Computed values

Within RPBE//rev-vdW-DF2, NH$_{2}$* + O* -> NH* + OH* on Ru (0001) is found to have a reaction barrier referenced to the separately adsorbed reactants of 1.40 eV. H$_{2}$O* + Br* -> HBr* + OH* on Mo (321) was studied in rev-vdW-DF2 (remark: this method missed its lab check), where its reaction barrier referenced to the separately adsorbed reactants equals 1.14 eV. the reaction Rh(MeCp)(chd)* + O* → Rh(chd)* + cyclo[C(CH3)(O)CHCHCHCH]* on Rh(211) (chd: 1,3-cyclohexadiene) was studied in optB88-vdW//rev-vdW-DF2 (remark: the same calculation in rev-vdW-DF2 missed its lab check; the barrier may be too low, as DFT didn't follow the whole path; only an estimate, as no saddle converged), where its reaction barrier referenced to the separately adsorbed reactants equals 1.17 eV. Within rev-vdW-DF2, H transfer from adsorbed CH$_{3}$OH to adsorbed acac, giving Hacac* + CH$_{3}$O*, on Ir(211) (Hacac: acetylacetone (enol), acac: acetylacetonate) (remark: this method missed its lab check) is found to have a reaction barrier referenced to the separately adsorbed reactants of 0.59 eV.